Simulation summary

[r²SCAN] orthorhombic Sn₂AuCs₂ (#63): ΔHf = -0.18 eV per atom
[HSE06] Na3TaO4 (C2/m): ΔHf = -2.34 eV per atom